First-principles data

crystal	symmetry	case	method	remark	result
ordered Hf0.2Zr0.8O2	I4/m	neutral V_{O} center (next to 4 Zr), 45-site supercell	DFT-r2SCAN	-	net spin moment of the cell 2 μB; largest spin moment on one atom 0.122 μB
WSiC2	R3m	(11-20) surface, 6.2 Å film	DFT-PBEsol	-	ionization potential 4.84 eV
Si2GeN4	P1	-	PET-OMat-S (machine-learned potential)	-	volume 11.3 Å³/atom
HgCdSTe	R3m	(11-20) surface plane, 6.7 Å slab	DFT-PBEsol	doubtful: it includes the strain energy of another functional's geometry	surface energy 0.29 J/m2
ordered Ga0.5In1.5O3	R3	Ge_{Ga} center, site fraction 1/4	PET-OMAD-S (machine-learned potential)	-	substitution energy 0.77 eV
hexagonal Ta2N	P-31m	neutral V_{N} center (site 1 of 2), supercell of 27 atoms, under nitrogen-rich conditions	DFT-PBE	-	formation energy 3.07 eV
L12 AgAu3	Pm-3m	-	DFT (LDA)	-	density of states within about 0.4 eV of the Fermi level 0.288 states/eV per atom
Mg4CuAu3Sn4	P-43m	-	DFT-PBE	-	formation energy -0.39 eV/atom
ZnSiO3	Imm2	neutral V_{O} center (site 3 of 4), 30-atom supercell, referenced to the pure elements	AM05	doubtful: it includes the strain energy of another functional's geometry	formation energy 6.33 eV
ordered Zn0.75Cd0.25As2	C222	neutral V_{Zn} center (site 2 of 2), 24-atom supercell, referenced to the pure elements	DFT-r2SCAN	-	formation energy 2.22 eV
Bi3SbSe2Te4	Cm	(010) surface plane, 4.3 Å slab	DFT-PBE	-	ionization potential 4.44 eV
SnGeS2Se2	C2	-	DFT (LDA)	-	electron effective mass 0.25 m_e